unsupported 2-cation-layer ZrO2 (001) slab cleaved from the antipolar Pbca phase, hkl relative to a 10.1 Å × 5.3 Å × 5.1 Å cell, unpassivated
functional: r2SCAN+rVV10
remark: not checked against measurements; the film left that phase as it relaxed, and what it became depends on the search
cation layer 1–2 spacing (surface layer = 1, avg. of both sides): 2.757 Å

free-standing cubic (P-43m) HfO2(111) slab with 5 cation layers, at +1.5% biaxial strain, bare, held to its symmetry
functional: r2SCAN+rVV10
remark: not checked against measurements; keeps its phase only while its symmetry is held
d_1,2 (cation layers numbered from the P+ surface): 2.830 Å
d_2,3 (cation layers numbered from the P+ surface): 2.878 Å
d_3,4 (cation layers numbered from the P+ surface): 2.875 Å
d_4,5 (cation layers numbered from the P+ surface): 2.826 Å

a free-standing (010) film of 4 cation layers cut from polar orthorhombic (Pca21) Hf0.5Zr0.5O2, polar axis c, Hf and Zr in alternate planes, with 2 H2O taken up on each face per 27 Å² cell
functional: r2SCAN+rVV10
remark: not checked against measurements
cation layer 1–2 spacing (surface layer = 1, avg. of both sides): 2.312 Å
cation layer 2–3 spacing (surface layer = 1, avg. of both sides): 2.694 Å